PBEsol ΔSCF on r2SCAN+rVV10 geometries gives a C atom (bonded to 3 H and C; one of 4 alike) of intact adsorbed SiH2(NEt2)2 on Ru(0001) (clean surface) (areal coverage of 0.63 per square nanometer) (remark: not checked against measurements; at best metastable, as a reacted form is lower) a core-level C 1s binding-energy shift (relative to C bonded to 3 H and C in gaseous SiH2(NEt2)2, after adding the adsorbate-free surface's work function) of -0.98 eV.